Simulation summary

DFT-r2SCAN predicts that SnCdTeSe (P4/mmm) (at 2 GPa) has a density of states N(E) averaged over approximately E$_{F}$ ± 0.2 eV of 0.155 states/eV per atom and a Fermi velocity averaged over the Fermi surface of 8.014 10⁵ m/s.
DFT-HSE06 predicts that NaCuFeTeSe (P3m1, trigonal) has a total magnetic moment per atom of 0.80 μB/atom.
DFT-PBEsol predicts that KNaMnH6 (P42/mmc) has a hole effective mass (harmonic mean over directions) of 1.872 m_e, a polycrystalline shear modulus in the Voigt-Reuss-Hill approximation of 7.52 GPa, a Young's modulus E in the Hill approximation of 19.88 GPa, a maximum zone-centre vibrational frequency of the computational cell of 1727 1/cm, a largest local magnetic moment (spin contribution) of 2.973 μB and a relative energy vs. F-43m ordering of 1.454 meV per atom.
SCAN+rVV10 gives ordered MgS$_{0.125}$Se$_{0.875}$ (P3m1, trigonal) (biaxial ε$_{∥}$ = -3%, (0001) plane) a hole effective mass (harmonic mean over directions) of 0.751 m_e.
Measurements on NiO (Fm-3m) find an ordered moment of 2 μB (for Ni, bulk). PBEsol+U+SOC predicts that NiO (I4/mmm) (spins parallel) has a largest local magnetic moment (spin contribution) of 1.808 μB and a largest absolute orbital contribution to an atom's magnetic moment of 0.191 μB.
DFT-PBEsol predicts that Ni$_{6}$CuGe (P-6m2, hexagonal) (uniaxially strained by +3% along [1-100], zero transverse strain) has a density of states N(E) averaged over approximately E$_{F}$ ± 0.2 eV of 1.272 states/eV per atom, a near-E$_{F}$ spin polarization of -45.84 %, a largest local magnetic moment (spin contribution) of 0.272 μB, a strain energy E$_{s}$ of 8.795 meV per atom and a stress along the uniaxial loading direction (positive for tension) of 8.426 GPa.
HSE06+D3(BJ) predicts that Ca$_{2}$NiO$_{3}$Br (P4/nmm, tetragonal) has a formation energy of -2.27 eV per atom.
HSE06+BSE predicts that SrTaSbO$_{6}$ (P312, trigonal) has an exciton binding energy (lowest direct state) of 0.895 eV and a RI at 589 nm (incl. excitons) of 1.990.